Calculated properties

compound; theory; remark; segregation energy from its most stable site in bulk Mo (negative if bound) [eV]
Mg diffusion along the Σ3 (112)[1-10] symmetric tilt grain boundary in bcc Mo; RPBE; the same calculation in r2SCAN missed its lab check; 0.00